Crystal & Space group & Theory & Remark & Magnetic moment [μB/atom] \\
\hline
double perovskite NaLa$_2$TaO$_6$ & - & r²SCAN & - & 0.00 \\
cubic MgZr$_3$N$_4$ & Pm$\bar{3}$m, No. 221 & r²SCAN & - & 0.00 \\
rhombohedral V$_5$Ga$_2$C$_3$ & R$\bar{3}$m, No. 166 & PBEsol & - & 0.00 \\
orthorhombic Ca$_2$Ni$_3$Ga$_5$ & Ibam, No. 72 & r²SCAN & the magnetic order is undecided & 0.01 \\